Calculated properties

compound; space group; case; functional; density of states within about 0.2 eV of the Fermi level [states/eV per atom]; energy relative to the unstrained cell [meV/atom]; shear stress [GPa]
orthorhombic O4 Ti1 W1; Cmmm; shear strain of +1.12% between the [100] and [010] directions; PBE+U; 0.653; 0.199; 0.498